With LDA, we obtain for TaNbP2 (Pc) (Pc order with 75% unlike pairs) (remark: doubtful: it includes the strain energy of another functional's geometry) an energy per atom referenced to the Pc-ordered phase with 38% unlike pairs of -0.123 meV atom⁻¹.